DFT results

RbSbSe2 (C2/c), neutral point defect V_Sb by r2SCAN+rVV10 → M_tot(with vacancy) − M_tot(pristine) 1 μ_B